DFT results

Formula, Space group, System, Theory, V/N [Å³ per atom]
HfZrSi2O8, C222, "ε_[100] = -0.5%, uniaxial", PET-OMAD-S (machine-learned potential), 11.3